tetragonal Cd3 Mg2 Se2 Te3 (No. 119), (100) face, 6.7 Å thin film by HSE06 -> calculated energy band gap 2.42 eV